First-principles data

1. Au₂In₆Sn [P3̄m1], +2.4% (0001) biaxial strain, out-of-plane dimension fixed: r²SCAN mean in-plane stress σ_∥ (positive = tensile) 2.691 GPa
2. CdSiO₃ [C2/m], (100) in-plane biaxial strain of -4.5%: GGA-PBE mean in-plane stress σ_∥ (positive = tensile) -7.410 GPa
3. ordered NiGe₀.₂₅Si₀.₇₅ [R3], +3% (0001) biaxial strain, out-of-plane dimension fixed: GGA-PBEsol mean in-plane stress σ_∥ (positive = tensile) 10.43 GPa
4. Lu₂AsPO₈ [I4̄m2], (100) in-plane biaxial strain of +1.6%: GGA-PBEsol mean in-plane stress σ_∥ (positive = tensile) 5.708 GPa
5. Bi₂Se [P3̄m1], +3% (101̄0) biaxial strain, out-of-plane dimension fixed: GGA-PBE mean in-plane stress σ_∥ (positive = tensile) 1.832 GPa
6. AuCu₉Ga₂ [P3m1], +1.6% (0001) biaxial strain, out-of-plane dimension fixed: GGA-PBE mean in-plane stress σ_∥ (positive = tensile) 3.828 GPa
7. CoNiO₂ [P2/m], (010) in-plane biaxial strain of -3%: GGA-PBE mean in-plane stress σ_∥ (positive = tensile) -7.642 GPa
8. high quartz (SiO₂), (112̄0) in-plane biaxial strain of -1.5%: GGA-PBE mean in-plane stress σ_∥ (positive = tensile) -3.003 GPa
9. SiC₇ [P4̄3m], +2.4% (001) biaxial strain, out-of-plane dimension fixed: GGA-PBE mean in-plane stress σ_∥ (positive = tensile) 18.57 GPa
10. GaN, (112̄0) in-plane biaxial strain of +2.4%: GGA-PBEsol (remark: doubtful) mean in-plane stress σ_∥ (positive = tensile) 9.085 GPa
11. beta-GaS [P63/mmc], +2% biaxial strain in the (0001) plane, other dimensions held: PBE+D3(BJ) mean in-plane stress σ_∥ (positive = tensile) 2.554 GPa
12. HfSi₃O₈ [P2], (001) in-plane biaxial strain of +1.5%: GGA-PBE mean in-plane stress σ_∥ (positive = tensile) 7.086 GPa
13. ordered Cd₀.₅Zn₀.₅SnO₃ [R3], +1.5% (101̄0) biaxial strain, out-of-plane dimension fixed: DFT-LDA mean in-plane stress σ_∥ (positive = tensile) 4.903 GPa
14. ordered CdSe₀.₅Te₀.₅ [P3m1], (0001) in-plane biaxial strain of +3%: GGA-PBE mean in-plane stress σ_∥ (positive = tensile) 1.907 GPa
15. Si₃As₄ [P31c], (0001) in-plane biaxial strain of -3.6%: GGA-PBEsol mean in-plane stress σ_∥ (positive = tensile) -3.670 GPa
16. LuRuB [P-62m], +2% biaxial strain in the (0001) plane: GGA-PBEsol mean in-plane stress σ_∥ (positive = tensile) 5.515 GPa
17. TiNb3CN3 [P4/mmm], -1% biaxial strain in the (001) plane: GGA-PBEsol mean in-plane stress σ_∥ (positive = tensile) -7.583 GPa
18. 4H-BaRuO3 [P63/mmc], +3% biaxial strain in the (0001) plane: GGA-PBEsol mean in-plane stress σ_∥ (positive = tensile) 6.675 GPa
19. SrAl₂TiO₆ [Imm2], -3% (010) biaxial strain, out-of-plane dimension fixed: GGA-PBE mean in-plane stress σ_∥ (positive = tensile) -14.37 GPa
20. monoclinic HfO₂ [P2₁/c], (001) in-plane biaxial strain of +4.5%: GGA-PBEsol mean in-plane stress σ_∥ (positive = tensile) 17.06 GPa
21. α-Ge₃N₄, +4.5% (0001) biaxial strain, out-of-plane dimension fixed: DFT-LDA mean in-plane stress σ_∥ (positive = tensile) 17.21 GPa
22. ordered MgSn₀.₂₅Ge₀.₂₅Si₀.₅O₃ [P1], (100) in-plane biaxial strain of +2%: rigid-ion Morse (force field) (remark: doubtful: it relaxed to a cell whose proportions differ from the given one's by over 8%) mean in-plane stress σ_∥ (positive = tensile) 1.787 GPa
23. InGaO₃ [R3̄], +3.6% (0001) biaxial strain, out-of-plane dimension fixed: GGA-PBE mean in-plane stress σ_∥ (positive = tensile) 13.22 GPa
24. wurtzite MgTe [P63mc], -1.2% biaxial strain in the (0001) plane: DFT-LDA mean in-plane stress σ_∥ (positive = tensile) -0.601 GPa
25. SbTe₄ [P4/mcc], (001) in-plane biaxial strain of +2.4%: rev-vdW-DF2 mean in-plane stress σ_∥ (positive = tensile) 1.534 GPa
26. Au₃Cu₄ [Imm2], +2% (001) biaxial strain, out-of-plane dimension fixed: GGA-PBEsol (remark: doubtful) mean in-plane stress σ_∥ (positive = tensile) 6.430 GPa
27. delta-MoN [P6₃mc], +2% (0001) biaxial strain, out-of-plane dimension fixed: GGA-PBE mean in-plane stress σ_∥ (positive = tensile) 12.82 GPa
28. Cd₄MnS₅ [R3m], -3% (0001) biaxial strain, out-of-plane dimension fixed: DFT-LDA (remark: doubtful) mean in-plane stress σ_∥ (positive = tensile) -5.051 GPa
29. Ba₂SrPbO [P4/mmm], (001) in-plane biaxial strain of +2.4%: GGA-PBEsol mean in-plane stress σ_∥ (positive = tensile) 1.566 GPa
30. In2AsN [P-4m2], -3% biaxial strain in the (001) plane, other dimensions held: r²SCAN mean in-plane stress σ_∥ (positive = tensile) -6.545 GPa
31. Sr₂AsF [P4/mmm], -3% (001) biaxial strain, out-of-plane dimension fixed: GGA-PBEsol mean in-plane stress σ_∥ (positive = tensile) -5.251 GPa
32. ordered W₀.₅Mo₀.₅O₃ [Imma], (001) in-plane biaxial strain of +1.5%: r²SCAN mean in-plane stress σ_∥ (positive = tensile) 6.462 GPa